Calculated properties

r2SCAN+rVV10 gives Zr-substituted wurtzite Al0.75Sc0.25N (cation-site fraction 6.25%) with compensating cation vacancies (cation-site fraction 2.08%) ((0001) film, +3% epitaxial strain, one Al32Sc12Zr3N48 SQS supercell) (remark: this method missed its lab check; linear only in small fields; functionals disagree widely) a kt2 (electromechanical coupling) of 86.3 %.
PBEsol predicts that wurtzite AlN alloyed with B and La at 12.5% and 12.5% of the cation sites, respectively (σ = 0, single SQS configuration, Al36B6La6N48) (remark: the same calculation in r2SCAN+rVV10 missed its lab check) has a kt2 (electromechanical coupling) of 7.9 %.